| crystal | functional | shortest bond from adsorbate C to surface Cu [Å] | longest C-C bond length within the adsorbate [Å] |
|---|---|---|---|
| cyclo[CH2CHCHCHCHCH] adsorbed on Cu(111) | rev-vdW-DF2 | 2.16 | 1.51 |